According to SevenNet-0 (machine-learned potential), V6WRu [P4/mmm] (remark: without LO-TO splitting) has a highest zone-center phonon of 244 cm⁻¹.
According to PET-OMAD-S (machine-learned potential), Ti2BAs [Cmcm] (remark: without LO-TO splitting) has a highest zone-center phonon of 572 cm⁻¹.
At the PBEsol level, ordered Cd0.75Zn0.25Te [P-43m] (remark: without LO-TO splitting) shows a highest zone-center phonon of 166 cm⁻¹.
According to MACE-MPA-0+D3(BJ) (machine-learned potential), Hf3PtS7Se [P3m1] (remark: without LO-TO splitting) has a highest zone-center phonon of 335 cm⁻¹.
According to PET-MAD-S 1.6 (machine-learned potential), Ga3VO7 [R3m] (remark: without LO-TO splitting) has a highest zone-center phonon of 1005 cm⁻¹.
According to PBEsol, EuPtAl2 [R3m] (remark: without LO-TO splitting) has a highest zone-center phonon of 350 cm⁻¹.
At the PBEsol+D3 level, LaAlS3 [R-3c] (remark: without LO-TO splitting) shows a highest zone-center phonon of 404 cm⁻¹.
At the SevenNet-0 (machine-learned potential) level, Nb6Mo5Ni [Immm] (remark: without LO-TO splitting) shows a highest zone-center phonon of 213 cm⁻¹.